Calculated properties

crystal  symmetry  functional  ratio of absorption cross-section to particle volume for a small sphere suspended in water at wavelengths of 400 to 700 nm [μm²/μm³]  ratio of absorption cross-section to particle volume for a small sphere suspended in water at wavelengths of 700 to 1350 nm [μm²/μm³]
La2Rh4CuSb3  P-4m2  DFT (r2SCAN)  18  6.2